compound	symmetry	functional	remark	ω_max(Γ) [cm⁻¹]
Ta6CrOsRu4	Immm	PET-OMat-S (machine-learned potential)	without LO-TO splitting	246